Computed values

Compound & Symmetry & System & Method & Remark & Result \\
\hline
Ti$_{6}$PdCu & Pm$\bar{3}$, #200 & - & PBEsol & - & volume 15.3 A^3/atom \\
BaPdCuGa & R3m, #160 & biaxial ε$_{∥}$ = -3%, (0001) plane & PBEsol & doubtful & strain energy per atom 20.06 meV per atom \\
V$_{2}$Ir$_{3}$Ga & P4/mmm, #123 & - & MACE-MPA-0 (machine-learned potential) & - & stiffness matrix element C44 88.72 GPa; ν (Hill average) 0.328; polycrystalline longitudinal elastic wave velocity v$_{l}$ 5.057 km/s; shear sound speed (polycrystalline) 2.556 km/s; θ$_{D}$^el 353.8 K \\
Cs$_{2}$AuBr & R3m, #160 & - & PBEsol & - & compression modulus 11 GPa \\
ordered In$_{0.75}$Al$_{0.25}$As$_{0.25}$Sb$_{0.75}$ & P3m1, #156 & - & PET-OMAD-S (machine-learned potential) & - & lowest ω$_{opt}$(Γ) (< 0 if imaginary) 29.92 cm-1 \\
SrGaB$_{2}$O$_{6}$ & R$\bar{3}$, #148 & - & r2SCAN & - & lowest ω$_{opt}$(Γ) (< 0 if imaginary) 125.6 cm-1 \\
HfWZn$_{4}$ & F$\bar{4}$3m, #216 & - & HSE06 & - & formation enthalpy -0.04 eV per atom \\
MgGa$_{2}$SiO$_{6}$ & R3, #146 & - & r2SCAN+D3(BJ) & without LO-TO splitting & ω$_{max}$(Γ) 750 cm-1 \\
Nb2Se5 & C2/c & - & r2SCAN & - & formation enthalpy -0.67 eV per atom \\
ZrAu & Cmcm, #63 & - & PET-OMat-S (machine-learned potential) & - & volume 20.3 A^3/atom \\
ordered CsCdBr$_{0.5}$Cl$_{2.5}$ & Cm, #8 & - & r2SCAN & - & average distance from the Cd site to its 6 nearest neighbors 2.693 Å \\
ordered Zr$_{0.5}$Ti$_{0.5}$Te$_{2}$ & P2/m, #10 & -1% strain applied along the [001] axis & rVV10 & - & volume 29.5 A^3/atom \\